Simulation summary

| Crystal | Case | Functional | Remark | Result |
|---|---|---|---|---|
| tetragonal (P42/nmc) ZrO2 with La on 3.12% of the cation sites, Ga on 3.12% of the cation sites and compensating vacancies on 1.56% of the O sites | stress-free, one quasi-random Zr30LaGaO63 cell | DFT-PBEsol | the same calculation in r2SCAN+rVV10 missed its lab check | energy relative to the polar o-phase (Pca2_1) -12.1 meV per formula unit |
| reaction between NH2OH and Zn(OH)(OZn(OH)(H2O)2)(H2O)2 in water yielding Zn(OH)(ONH2)(H2O)2 and Zn(OH)2(H2O)2 | in pure water, 1 M undissociated molecules, continuum solvation only | ωB97M-V/C-PCM//B3LYP-D4 | checked against only a few measurements | reaction free energy at 25 °C 72.7 kJ mol⁻¹ |
| hydroxylated m-HfO2(-111) slab with 2.3 singly coordinated and 2.3 bridge-bonded OH groups per nm² of surface | O atom (in C6H15O3Si; bonded to C and Si, and to Hf of the surface; one of 2 alike) of the adsorbed product of the step O-H* + Si(OEt)4 → O-Si(OEt)3* + EtOH, adsorbate coverage of 0.76 per nm² | r2SCAN ΔSCF on r2SCAN+rVV10 geometries | not checked against measurements; the product may have lower forms | O 1s binding energy minus that of O attached to C and Si in gas-phase Si(OC2H5)4 -0.35 eV; initial-state part of the O 1s shift (relative to O bonded to C and Si in gaseous Si(OEt)4) 1.11 eV; final-state (screening) part of the O 1s shift (relative to O bonded to C and Si in gaseous Si(OEt)4) -1.46 eV |
| PF3 on Al/Ni-terminated NiAl(110) | - | r2SCAN+rVV10//rev-vdW-DF2 | the same calculation in rev-vdW-DF2 missed its lab check on binding energies | adsorption free energy in the harmonic approximation at 200 °C and 10 Pa -0.13 eV; adsorption free energy in the harmonic approximation at 300 °C and 10 Pa 0.12 eV; adsorption free energy in the harmonic approximation at 400 °C and 10 Pa 0.37 eV |